Task: estimate the r²SCAN result for V_O near the interface of orthorhombic HfO2 with its (100) face on amorphous SiO2 (4.4 Å into the amorphous SiO2 from interface 1, at a site bonded to 2 Si) (remark: one site in one model; a metastable level in HSE06; the same calculation in HSE06 missed its lab check).
Answer: Fermi energy, from the orthorhombic HfO2 VBM, at which charge states +1 and 0 are equally stable 3.46 eV